{"compound": "monoclinic HfO2", "space_group": "P21/c", "system": "W on Hf's site next to Zr on Hf's site, charge 0, spin 1, about C1 symmetry, nucleus: Hf with 7 O at 2.04 to 2.24 Å, 3.4 Å from the atom with the most spin", "method": "PBEsol on HSE06 geometries", "net spin within the atom's Voronoi cell [electrons]": 0.008}
{"compound": "A-La2O3", "system": "Ni dopant on a La site, charge 0, spin 3/2, about C3v symmetry, nucleus: La with 7 O at 2.34 to 2.74 Å, 3.34 Å from the atom with the most spin, mean of 3 alike", "method": "r2SCAN on HSE06 geometries", "net spin within the atom's Voronoi cell [electrons]": -0.002}
{"compound": "monoclinic ZrO2", "system": "La–Ta defect pair (La_Zr–Ta_Zr), charge -1, spin 1/2, about C1 symmetry, nucleus: La with 7 O at 2.27 to 2.46 Å, part of the defect, 3.38 Å from the atom with the most spin", "method": "r2SCAN on HSE06 geometries", "net spin within the atom's Voronoi cell [electrons]": 0.003}
{"compound": "4H-SiC", "space_group": "P63mc", "system": "B on Si's site next to C on Si's site, 4H polytype, charge 0, spin 1/2, on the quasi-cubic site of Si and the quasi-cubic site of Si, about C1 symmetry, nucleus: Si with 4 C at 1.87 to 1.90 Å, 1.9 Å from the atom with the most spin", "method": "PBEsol on HSE06 geometries", "net spin within the atom's Voronoi cell [electrons]": 0.010}